TM run on ZrCoGe(0 0 1) (P4/nmm, tetragonal), 19.2 Å thick film finished: workfunction = 3.07 eV
DFT (PBEsol) run on Ru3NiAl6 (Amm2, orthorhombic), V_Ru (q = 0) center (next to 9 Al, 4 Ni and 1 Ru), cell size N_atoms = 30 finished: DOS near EF (about ±0.4 eV) = 0.307 states/eV per atom
HSE06 hybrid DFT run on chalcopyrite AgAlS2 (I-42d), Ir substituting for Al, 1 in 8 (remark: doubtful: it includes the strain energy of another functional's geometry) finished: energy of substitution = 4.82 eV
HSE06 hybrid DFT run on KSmS2(11-20) (R-3m, rhombohedral), 6.2 Å thick film finished: magnetization M = 1.25 μB/atom
HISS run on orthorhombic-I ZrO2(0 1 0) (Pbca, orthorhombic), 10.0 Å thick film (remark: doubtful: it includes the strain energy of another functional's geometry) finished: surface energy = 1.96 J m-2; vs experiment: ZrO2 (phase not stated): mean surface energy 0.6 J/m²
PET-MAD-S 1.6 (machine-learned potential) run on YSc7N8 (Fm-3m, cubic), V_N (q = 0) center (next to 6 Sc), 32-atom supercell, elemental reference states finished: formation enthalpy = 4.43 eV
DFT-LDA run on KScSe2, (11-20)-cut slab, ca. 14 Å thick, in the ordered crystal's own setting finished: VBM depth below vacuum = 4.52 eV
optB86b-vdW run on ZrICl (C2/m), sheet, 2 layers finished: electron affinity χ = 3.61 eV
r2SCAN meta-GGA run on Fe2CoPtNi2 (P4mm, tetragonal) finished: magnetization M = 1.56 μB/atom
HSE06 hybrid DFT run on Rb2CdNiF6 (Fm-3m, cubic), Cu_i (q = 0) center, cell size N_atoms = 30 (remark: not the ground state) finished: calculated largest spacing between adjacent energy levels near the Fermi level = 1.347 eV, calculated energy gap between occupied and unoccupied states = 1.217 eV, M_tot per cell = 5 μB, maximum local spin moment = 1.775 μB
r2SCAN meta-GGA run on Li3NdBi2 (P-3m1, trigonal) finished: DOS near EF (about ±0.2 eV) = 0.855 states/eV per atom, spin polarization P close to the Fermi level = 75.95 %, maximum local spin moment = 3.083 μB
DFT-LDA run on AgC4N3 (Cm) finished: calculated largest spacing between adjacent energy levels near the Fermi level = 3.248 eV, calculated energy gap between occupied and unoccupied states = 3.248 eV
HSE06 hybrid DFT run on NiCu (Pnma) finished: DOS near EF (about ±0.4 eV) = 0.275 states/eV per atom, spin polarization P close to the Fermi level = -13.25 %, maximum local spin moment = 0.944 μB
DFT (PBEsol) run on SrCaAu3Ag (C2, monoclinic) finished: DOS near EF (about ±0.4 eV) = 0.344 states/eV per atom
rVV10 run on AgBrCl (P21/m) finished: compression modulus = 25 GPa
WC run on Cu2HfS2Se (C2/m), (100) surface, 9.2 Å film (remark: doubtful: it includes the strain energy of another functional's geometry) finished: surface energy = 0.32 J m-2
r2SCAN meta-GGA run on ordered Cd0.75Hg0.25S0.75Se0.25(0 1 0) (Cm, monoclinic), 8.4 Å thick film finished: calculated direct band gap = 1.860 eV
EAM (force field) run on PtNiAl2(1 1 0) (Fm-3m, cubic), 4.2 Å thick film finished: surface energy = 1.23 J m-2
HSE06 hybrid DFT run on Sr3Ni3Ga4 (R3m, rhombohedral), O_i (q = 0) center, cell size N_atoms = 30 (remark: doubtful: the average over energy may be far from the value at the Fermi level itself, and can even change the other way) finished: DOS near EF (about ±0.4 eV) = 0.312 states/eV per atom
r2SCAN meta-GGA run on 1T-VS2 finished: DOS near EF (about ±0.4 eV) = 0.547 states/eV per atom, spin polarization P close to the Fermi level = 68.41 %, maximum local spin moment = 1.087 μB
HSE06 hybrid DFT run on Mg2Y2Cu(1 1 0) (Ibam, orthorhombic), 11.5 Å thick film (remark: doubtful: it includes the strain energy of another functional's geometry) finished: surface energy = 0.97 J m-2
HSE06 hybrid DFT run on Cr2FeGaN (P4/mmm, tetragonal), Cr_Fe (q = 0) center, cell size N_atoms = 30 finished: M_tot per cell = 52 μB, maximum local spin moment = 3.050 μB
r2SCAN meta-GGA run on Nb3W (R-3m, rhombohedral), W_Nb (q = 0) center, supercell of 32 atoms, under niobium-rich conditions finished: formation enthalpy = -0.05 eV
MACE-MPA-0 (machine-learned potential) run on Co (P6/mmm), (11-20) surface, 9.7 Å film finished: surface energy = 2.18 J m-2; vs experiment: Co (Fm-3m): mean surface energy 2.282 J/m² (high temperature, near melting point)
DFT (PBEsol) run on gamma-Nb4N3 (I4/mmm, tetragonal), Pb_Nb center (5-fold site), doped with 25% lead finished: cell length a = 4.528 Å, length of lattice vector c = 8.767 Å, average bond length at the dopant site (5 nearest neighbors) = 2.424 Å, relative variation of the volume per atom = 10.11 %
SevenNet-0 (machine-learned potential) run on MgNiSi (P4/nmm, tetragonal), Au_Ni center, sublattice concentration 1/8 finished: energy of substitution = 1.09 eV
DFT (PBEsol) run on Pd2AuSnSb (P3m1, trigonal), Pb_Sn center, sublattice concentration 1/6 finished: energy of substitution = 0.70 eV
PET-MAD-S 1.6 (machine-learned potential) run on LaPt4Zn2Al(10-10) (R-3m, rhombohedral), 4.9 Å thick film finished: surface energy = 1.39 J m-2
DFT (PBEsol) run on Mg3V2O8 (Cmce, orthorhombic), In_Mg center (site 2 of 2), sublattice concentration 1/6 finished: calculated largest spacing between adjacent energy levels near the Fermi level = 3.070 eV, calculated energy gap between occupied and unoccupied states = 0.000 eV; vs experiment: undoped Mg3V2O8 (Cmce): optical gap 3.85 eV (fundamental absorption boundary, optical absorption)
BEEF-vdW run on W2CrTeO12 (P1, triclinic), V_W (q = 0) center (5-fold site), 32-atom supercell, elemental reference states (remark: doubtful: it includes the strain energy of another functional's geometry) finished: formation enthalpy = 16.07 eV
HSE06 hybrid DFT run on ScBi3O6(0 1 0) (P21/c, monoclinic), 9.2 Å thick film finished: electron affinity χ = 2.75 eV
HSE06 hybrid DFT run on BaFe2C2 (I4/mmm, tetragonal) finished: DOS near EF (about ±0.4 eV) = 0.248 states/eV per atom